Simulation summary

| formula | system | theory | quadrupole coupling eQVzz/h of ¹¹B [MHz] | field-gradient asymmetry η | net spin on the atom (in its Voronoi cell) [electrons] | net s spin on the atom (in its PAW sphere) [electrons] | net p spin on the atom (in its PAW sphere) [electrons] |
|---|---|---|---|---|---|---|---|
| c-BN | vacancy–Be defect pair (VN–BeB), charge +1, spin 1/2, about C3v symmetry, nucleus: B with 3 N at 1.49 Å, with the most spin, mean of 3 alike | HSE06 | 3.48 | 0.03 | 0.197 | 0.006 | 0.075 |